Simulation summary

Task: estimate the r2SCAN+rVV10 result for amorphous Ga16Se84 (remark: a learned potential made the glass).
Answer: density ρ 4.44 g/cm^3

Q: What does r2SCAN+rVV10 give for amorphous Ge28Si23Se49 (remark: a learned potential made the glass)?
A: The density ρ is 3.96 g/cm^3.